First-principles data

- barium iridium phosphide (BaIrP) (space group #64): r2SCAN lattice constant a 10.01 Å, lattice constant b 7.711 Å, lattice constant c 7.708 Å, density 8.053 g/cm³, mean distance to the nearest neighbour 2.618 Å, shortest distance between two atoms 2.236 Å
- vacancy-ordered double perovskite Cl6Cs2Zr, (111) surface plane, slab thickness = 12.0 Å: LDA electron affinity 3.25 eV
- CCrMoN (space group #164), (11-20) surface plane, slab thickness = 5.5 Å: r2SCAN+rVV10 (remark: doubtful) work function 4.29 eV
- lanthanum palladium silver antimonide (La2Pd4AgSb3) (space group #21): PBEsol density of states within about 0.4 eV of the Fermi level 0.441 states/eV per atom
- Mg-Pd-In compound MgPd14In (space group #123), H_{i} (q = 0), 32-atom supercell: PBEsol density of states within about 0.4 eV of the Fermi level 1.152 states/eV per atom
- Fe-Co-Pt compound Fe5CoPt4 (space group #47): PET-OMat-S (machine-learned potential) formation energy -0.17 eV/atom
- Pt2SSe7Sn2 (space group #1), Se_{Pt} (q = 0) (next to 6 Se), 36-atom supercell: HSE06 computed widest gap near the Fermi level 1.097 eV, computed gap between filled and empty levels 1.097 eV
- Sr-Ca-Pb compound SrCaPb (space group #62), Ga_{Pb}, 1-in-8 replacement: r2SCAN net spin moment of the cell 0.969 μB, largest spin moment on one atom 0.271 μB
- strontium nickel germanide (SrNiGe3) (space group #107), (100) surface plane, slab thickness = 4.3 Å: r2SCAN+rVV10 density of states within about 0.2 eV of the Fermi level 0.627 states/eV per atom
- scheelite O4ScV, (001) surface plane, slab thickness = 7.9 Å: LDA electron affinity 5.67 eV
- scandium rhodium boride (ScRh3B) (space group #221), V_{B} (q = 0), vs. pure elements, 35 atoms/cell: HSE06 (remark: doubtful: it includes the strain energy of another functional's geometry) formation energy 1.74 eV
- Y-Ru-Zn compound YRuZn2 (space group #139), Y_{Zn} (q = 0), 32-atom supercell: HSE06 density of states within about 0.4 eV of the Fermi level 0.305 states/eV per atom